We ran HSE06 hybrid DFT on a V(O) center in hafnon (hafnium(IV) silicate) (charge +1, spin 1/2, about Cs symmetry, nucleus: O with 1 Si at 1.61 Å and 2 Hf at 2.13 to 2.29 Å, 1.61 Å from the atom with the most spin, mean of 2 alike) (remark: this charge is never the stable one) and found that its smallest-magnitude principal value of the ¹⁷O hyperfine tensor is -20.3 MHz, its intermediate-magnitude principal value of the ¹⁷O hyperfine tensor is -20.9 MHz, its ¹⁷O HFC principal value Aii (greatest in magnitude) is -48.4 MHz and its core spin-polarisation contribution to A_iso(¹⁷O) is 7.08 MHz.
When a Zr(Al) center in α-aluminum(III) oxide [R-3c] (charge -1, spin 1, about C3 symmetry, nucleus: O with 4 Al at 1.84 to 2.00 Å, 3.2 Å from the atom with the most spin, mean of 3 alike) is calculated with HSE06 hybrid DFT, the smallest-magnitude principal value of the ¹⁷O hyperfine tensor is -5.20 MHz, the intermediate-magnitude principal value of the ¹⁷O hyperfine tensor is -5.35 MHz, the ¹⁷O HFC principal value Aii (greatest in magnitude) is -7.55 MHz and the core spin-polarisation contribution to A_iso(¹⁷O) is 0.32 MHz.